Computed values

Q: What does r2SCAN give for ZnTeO4 in Pbcn?
A: The effective electron mass in the b direction is 0.33 m0, the m_e* along c is 0.35 m0 and the electron effective mass m_e* along the a direction is 0.50 m0.